Computed values

WMo4 in C2/m, (100) surface, 12.9 Å film by EAM (force field) → surface energy per unit area 2.45 J m⁻²